{"compound": "CsLiS", "space_group": "P213", "method": "r2SCAN meta-GGA", "high-frequency dielectric constant ε∞ (r2SCAN)": 3.73}
{"compound": "CuTe2Cl", "space_group": "P21/c", "method": "r2SCAN meta-GGA", "high-frequency dielectric constant ε∞ (r2SCAN)": 9.02}
{"compound": "Rb(ClO4)He", "space_group": "F-43m", "method": "r2SCAN meta-GGA", "high-frequency dielectric constant ε∞ (r2SCAN)": 2.09}
{"compound": "KClO4 (potassium chlorate(VII))", "space_group": "Pnma", "method": "r2SCAN meta-GGA", "high-frequency dielectric constant ε∞ (r2SCAN)": 2.19}
{"compound": "Na4HgAs2", "space_group": "Immm", "method": "r2SCAN meta-GGA", "high-frequency dielectric constant ε∞ (r2SCAN)": 5.64}
{"compound": "Sr2AsI", "space_group": "R-3m", "method": "r2SCAN meta-GGA", "high-frequency dielectric constant ε∞ (r2SCAN)": 5.27}
{"compound": "Cs3ICl2", "space_group": "P4/mmm", "method": "r2SCAN meta-GGA", "high-frequency dielectric constant ε∞ (r2SCAN)": 2.95}
{"compound": "LaCdAsO", "space_group": "P4/nmm", "method": "r2SCAN meta-GGA", "high-frequency dielectric constant ε∞ (r2SCAN)": 9.11}
{"compound": "Ba3Cu2S2F4", "space_group": "I4/mmm", "method": "r2SCAN meta-GGA", "high-frequency dielectric constant ε∞ (r2SCAN)": 4.27}
{"compound": "Ba2Pb", "space_group": "Pnma", "method": "r2SCAN meta-GGA", "high-frequency dielectric constant ε∞ (r2SCAN)": 18.01}
{"compound": "ZnAl2S4 (zinc thioaluminate)", "space_group": "I-4", "method": "r2SCAN meta-GGA", "high-frequency dielectric constant ε∞ (r2SCAN)": 4.74}
{"compound": "Ga2S3 (gallium sesquisulfide)", "space_group": "R3m", "method": "r2SCAN meta-GGA", "high-frequency dielectric constant ε∞ (r2SCAN)": 5.96, "experiment": "Ga2S3 (γ, F-43m): electronic permittivity 5.8 (298 K, infrared reflectivity)"}
{"compound": "spinel ZnSc2S4", "method": "r2SCAN meta-GGA", "high-frequency dielectric constant ε∞ (r2SCAN)": 6.91}
{"compound": "AgScTe2", "space_group": "P-3m1", "method": "r2SCAN meta-GGA", "high-frequency dielectric constant ε∞ (r2SCAN)": 14.08}
{"compound": "RbBi2F7", "space_group": "C2", "method": "r2SCAN meta-GGA", "high-frequency dielectric constant ε∞ (r2SCAN)": 2.73}
{"compound": "TlYTe2", "space_group": "R-3m", "method": "r2SCAN meta-GGA", "high-frequency dielectric constant ε∞ (r2SCAN)": 8.87}